Computed values

Si$_{11}$C (#8) by PBEsol => atomic volume 18.2 Å^3/atom